Simulation summary

intermetallic ZrV2Ga2 [I4/mmm]
functional: r²SCAN
small-sphere absorption in water over the 400–700 nm range: 13 μm²/μm³
small-sphere absorption in water over the 700–1350 nm range: 4.6 μm²/μm³